Computed values

With ωB97M-V//ωB97X-D3(BJ), we obtain for the gas-phase reaction Hf(CH3O)3Cp + Si(OH)(NH2)3 → Hf(OSi(NH2)3)(CH3O)3 + CpH (second reactant: a molecular model of a silanol on nitride; surface modeled: silicon nitride) (remark: not checked against measurements; another of the model's groups binds in the highest saddle, which may lie too low) an activation enthalpy at 298 K relative to the separated reactants on the singlet surface of 9.3 kJ/mol.
With PW6B95-D3(BJ)//ωB97X-D3(BJ), we obtain for the gas-phase ligand-exchange reaction Nb(CH3)3Cl2 + SiH2Cl2 → Nb(CH3)2Cl3 + SiH2ClCH3 (remark: not checked against measurements) an activation enthalpy at 298 K relative to the separated reactants on the singlet surface of 128.3 kJ/mol.
With ωB97M(2)//PBE0-D3(BJ), we obtain for the gas-phase reaction AsBr3 + H2O → AsBr2(OH) + HBr (remark: not checked against measurements; the barrier from the reactants' complex may be much higher) a one-step activation enthalpy at 298 K relative to the separated reactants of 62.9 kJ/mol.
Calculations on the gas-phase reaction Si(NEt2)4 → SiH(NEt2)3 + EtN=CHMe with ωB97M(2)//PBE0-D3(BJ) (remark: not checked against measurements) yield a HTS − H_reactants at 298 K, single step of 327.8 kJ/mol.
With r2SCAN-D4//PBE0-D3(BJ), we obtain for the gas-phase reaction SiH3N(C(CH3)(NCH3))(CH3) → HMe-amd + SiH2 (HMe-amd: N,N'-dimethylacetamidine) (remark: the same calculation in ωB97M-V missed its lab check on main-group barriers; the saddle lies below the separated products) a transition-state enthalpy relative to reactants at 298 K, one step of 123.8 kJ/mol.
Calculations on the gas-phase reaction Zr(NEtMe)(OMe)3 → Zr(NHMe)(OMe)3 + C2H4 with PBE0-D3(BJ) (remark: not checked against measurements) yield a HTS − H_reactants at 298 K, single step of 272.9 kJ/mol and a molar entropy of activation for one step at 298 K and 1 bar of 14 J/(mol K).
With PW6B95-D3(BJ)//ωB97X-D3(BJ), we obtain for the formation of Cu(C2H5)ClI from CuCl and CH3CH2I by gas-phase oxidative addition (remark: the same calculation in ωB97M-V missed its lab check on activation energies; a lower saddle may exist; backside and radical paths weren't searched) a 298 K activation enthalpy for the triplet channel measured from the separated-reactant asymptote of 168.1 kJ/mol.
With PBE0-D3(BJ)//ωB97X-D3(BJ), we obtain for the gas-phase reaction SiCl(CH3)3 + cyclo[NHSiH2NHSiH2] → Si(CH3)3(NHSiH2NHSiH2Cl) (second reactant: a molecular model of a silazane ring of two Si; surface modeled: silicon nitride) (remark: not checked against measurements; a structure keeps a stray imaginary mode) an activation enthalpy at 298 K relative to the separated reactants on the singlet surface of 81.0 kJ/mol.
With ωB97M-V//PBE0-D3(BJ) in PySCF, we obtain for the gas-phase reaction SiH3OCH(CH2N(CH3)2)(CH3) → CH3N(CH3)CH2C(CH3)O + SiH4 (remark: this method missed its lab check on main-group barriers) a transition-state enthalpy relative to reactants at 298 K, one step of 254.7 kJ/mol.
Calculations on the gas-phase reaction Zr(MeCp)2Me(OMe) + H2O → Zr(MeCp)2(OH)(OMe) + CH4 with r2SCAN-D4//PBE0-D3(BJ) (remark: not checked against measurements; the barrier from the reactants' complex may be much higher) yield a one-step activation enthalpy at 298 K relative to the separated reactants of 27.0 kJ/mol.
Calculations on the gas-phase reaction IrF3 + H2 → IrHF2 + HF with ωB97M-V//PBE0-D3(BJ) (remark: not checked against measurements; oxidative addition wasn't searched) yield a one-step activation enthalpy at 298 K relative to the separated reactants of 11.7 kJ/mol, a Δ‡G (one step, 298 K, 1 bar, from separated reactants) of 47 kJ/mol, a Δ‡G (one step, 500 K, 1 bar, from separated reactants) of 72 kJ/mol and a Δ‡G (one step, 700 K, 1 bar, from separated reactants) of 98 kJ/mol.
With ωB97M-V//PBE0-D3(BJ), we obtain for the gas-phase reaction Nb(NEt2)5 + H2O → Nb(NEt2)4(OH) + HNEt2 (remark: not checked against measurements; the barrier from the reactants' complex may be much higher) a one-step activation enthalpy at 298 K relative to the separated reactants of 6.6 kJ/mol, a Δ‡G (one step, 298 K, 1 bar, from separated reactants) of 57 kJ/mol, a Δ‡G (one step, 500 K, 1 bar, from separated reactants) of 90 kJ/mol and a Δ‡G (one step, 700 K, 1 bar, from separated reactants) of 122 kJ/mol.
With CCSD(T)//PBE0-D3(BJ), we obtain for the gas-phase reaction V(OMe)4 + NH3 → V(NH2)(OMe)3 + MeOH (remark: not checked against measurements; the barrier from the reactants' complex may be much higher) a one-step activation enthalpy at 298 K relative to the separated reactants of 48.5 kJ/mol.
With ωB97M(2)//PBE0-D3(BJ), we obtain for the gas-phase reaction GaH2(SiMe3) → GaH + SiHMe3 (remark: not checked against measurements) a HTS − H_reactants at 298 K, single step of 140.8 kJ/mol.
With ωB97M(2)//PBE0-D3(BJ), we obtain for the gas-phase reaction AlH2(nPr) → AlH3 + propene (remark: the same calculation in ωB97M-V missed its lab check; the saddle lies below the separated products) a HTS − H_reactants at 298 K, single step of 110.1 kJ/mol.
With PBE0-D3(BJ), we obtain for the gas-phase reaction ZrCp(NMe2)3 + H2O → ZrCp(NMe2)2(OH) + HNMe2 (remark: not checked against measurements; the reactants first form a complex; the barrier from the reactants' complex may be much higher) a one-step activation enthalpy at 298 K relative to the separated reactants of -9.7 kJ/mol and a ΔS_act at 298 K, 1 bar (one step, reactants at infinite separation) of -176 J/(mol K).
With r2SCAN-D4//PBE0-D3(BJ), we obtain for the gas-phase reaction Si(OiPr)4 + H2O → Si(OH)(OiPr)3 + iPrOH (remark: not checked against measurements; the barrier from the reactants' complex may be much higher) a one-step activation enthalpy at 298 K relative to the separated reactants of 79.6 kJ/mol.
With optB88-vdW//PBE0-D3(BJ), we obtain for the gas-phase reaction SiI3N(C(CH3)(NCH3))(CH3) → CH3NC(CH3)NCH2 + SiHI3 (remark: the same calculation in ωB97M-V missed its lab check on main-group barriers) a transition-state enthalpy relative to reactants at 298 K, one step of 203.9 kJ/mol.
Calculations on the gas-phase proton-transfer reaction Al(CH3)2Cl + HI → Al(CH3)2I + HCl with r2SCAN-D4//ωB97X-D3(BJ) (remark: the same calculation in ωB97M-V missed its lab check on activation energies; the saddle lies below the separated products) yield an activation enthalpy at 298 K relative to the separated reactants on the singlet surface of -20.7 kJ/mol.
With r2SCAN-D4//PBE0-D3(BJ), we obtain for the gas-phase reaction Al(N(CH3)2)2(MeCp) → AlH(N(CH3)2)(MeCp) + CH3NCH2 (remark: the same calculation in ωB97M-V missed its lab check on main-group barriers) a transition-state enthalpy relative to reactants at 298 K, one step of 161.6 kJ/mol.
With PBE0-D3(BJ)//ωB97X-D3(BJ), we obtain for the gas-phase ligand-exchange reaction SiH2Cl2 + AlI3 → SiH2ClI + AlClI2 (remark: not checked against measurements) an activation enthalpy at 298 K relative to the separated reactants on the singlet surface of 30.7 kJ/mol.
Calculations on the gas-phase reaction V(NtBu)(OtBu)3 → V(NtBu)(OH)(OtBu)2 + Me2C=CH2 with PBE0-D3(BJ) (remark: not checked against measurements) yield a HTS − H_reactants at 298 K, single step of 218.2 kJ/mol and a molar entropy of activation for one step at 298 K and 1 bar of 28 J/(mol K).
With r2SCAN-D4//PBE0-D3(BJ), we obtain for the gas-phase reaction GaCl2(StBu) → GaCl2(SH) + Me2C=CH2 (remark: not checked against measurements) a HTS − H_reactants at 298 K, single step of 175.2 kJ/mol.
Calculations on the gas-phase reaction Al(CH3CH(CH3)O)(CH3)2 → AlH(CH3)2 + CH3C(CH3)O with RPBE//PBE0-D3(BJ) (remark: the same calculation in ωB97M-V missed its lab check on main-group barriers; the saddle lies below the separated products) yield a transition-state enthalpy relative to reactants at 298 K, one step of 120.9 kJ/mol.
Calculations on gas-phase abstraction from SiH3N(CH3)2 by CH3 to form SiH2N(CH3)2 and CH4 with PBE0-D3(BJ)//ωB97X-D3(BJ) (remark: the same calculation in ωB97M-V missed its lab check on activation energies) yield an enthalpy of the doublet transition state relative to the separated reactants at 298 K of 14.3 kJ/mol.
Calculations on the gas-phase reaction Al(OiPr)3 → Al(OH)(OiPr)2 + propene with CCSD(T)//PBE0-D3(BJ) (remark: not checked against measurements) yield a HTS − H_reactants at 298 K, single step of 263.6 kJ/mol.
Calculations on the gas-phase reaction HfCl3(NHMe) → HfHCl3 + HN=CH2 with r2SCAN-D4//PBE0-D3(BJ) (remark: not checked against measurements; the saddle lies below the separated products) yield a HTS − H_reactants at 298 K, single step of 188.7 kJ/mol.
Calculations on the gas-phase reaction Al(CH2CHCH2)(N(CH3)2)2 → Al(N(CH3)2) + CH3N(CH3)CH2CHCH2 with optB88-vdW//PBE0-D3(BJ) (remark: the same calculation in ωB97M-V missed its lab check on main-group barriers; the saddle lies below the separated products) yield a transition-state enthalpy relative to reactants at 298 K, one step of 156.1 kJ/mol.
Calculations on the gas-phase reaction Hf(CH3O)(MeCp)2(CH3) + Si(NH2)4 → Hf(NHSi(NH2)3)(CH3O)(MeCp)2 + CH4 (second reactant: a molecular model of an amino group; surface modeled: silicon nitride) with PBE0-D3(BJ)//ωB97X-D3(BJ) (remark: not checked against measurements) yield an activation enthalpy at 298 K relative to the separated reactants on the singlet surface of 69.5 kJ/mol.
With ωB97M-V//PBE0-D3(BJ), we obtain for the gas-phase reaction tmeda → CH3N(CH3)CHCH2 + HN(CH3)2 (tmeda: tetramethylethylenediamine) (remark: this method missed its lab check on main-group barriers) a transition-state enthalpy relative to reactants at 298 K, one step of 259.0 kJ/mol.
With ωB97M(2)//PBE0-D3(BJ), we obtain for the gas-phase reaction Ru(EtCp)Me(CO)2 + SiH4 → Ru(EtCp)H(CO)2 + SiH3Me (remark: not checked against measurements; oxidative addition wasn't searched) a one-step activation enthalpy at 298 K relative to the separated reactants of 229.7 kJ/mol.
With r2SCAN-D4//ωB97X-D3(BJ), we obtain for the gas-phase protolysis Ir(C2H4)2Cp + HCOOH → Ir(C2H4)2(HCOO) + CpH (remark: the same calculation in ωB97M-V missed its lab check on activation energies; the saddle lies below the separated products) an activation enthalpy at 298 K relative to the separated reactants on the singlet surface of 73.9 kJ/mol.